Compound, Symmetry, System, Functional, Remark, Result
GeSi3C3Sn, "Amm2, no. 38", -, HISS, -, theoretical band gap 0.00 eV
BaPdCdGa, "R3m, no. 160", uniaxially strained by +2% along [0001], HSE06, -, lowest zone-centre optic mode frequency (negative when imaginary) 57.38 cm^-1
ZrPtSTeSe2, "Cm, no. 8", -, rVV10, -, mean atomic volume 24.3 Å3/atom
In7PSb6, "I-4m2, no. 119", -, PET-OMAD-S (machine-learned potential), -, B_0 45 GPa
Sc2RuIr, P4/mmm, on the lattice of Sc2RuNi, OFR2, doubtful, electronic density of states near the Fermi level (within about 0.2 eV) 0.370 states/eV per atom
TiPtSi, F-43m, +3% biaxial strain in the (110) plane, LDA, -, E_strained − E_unstrained 26.08 meV per atom; mean biaxial stress (tension positive) 8.443 GPa
Ba2Ca2ZnCdS6, Amm2, -, PBEsol+D3(BJ), doubtful: it includes the strain energy of another functional's geometry, ΔE_mix vs. Cmcm BaCaZnS3 and Cmcm BaCaCdS3 2.368 meV per atom
ordered In0.8Ga0.2P0.4Sb0.6, "R3m, no. 160", under biaxial strain of +1.6% in the (0001) plane, PET-OMat-S (machine-learned potential), -, E_strained − E_unstrained 4.245 meV per atom; mean biaxial stress (tension positive) 1.334 GPa